DFT results

Formula	Symmetry	Functional	B_0 [GPa]
CsNa2LaI6	R3, #146	DFT-PBEsol	11
ZrTiGe	I4/mmm, #139	PET-OMat-S (machine-learned potential)	121
Hf4AuGeN2	P-6m2	DFT-PBEsol	188
MnNi7	Fm-3m, #225	MEAM (force field)	182
CdGa3	P4/mmm, #123	PET-OMAD-S (machine-learned potential)	50
Pt3Cu2	R-3m, #166	DFT-HSE06	216
NaBiSSe	R3m, #160	DFT-PBEsol	40
CaGaAsO	P6_3mc, #186	DFT-PBEsol	67
Rb2Ca2SbBi	P4mm, #99	DFT-HSE06	18
CdZn2Te3	P31m, #157	PET-OMat-S (machine-learned potential)	39
TaW2Ti	Pm, #6	DFT-PBEsol	234
RbCdBiBr3Cl3	P1	PET-OMAD-S (machine-learned potential)	11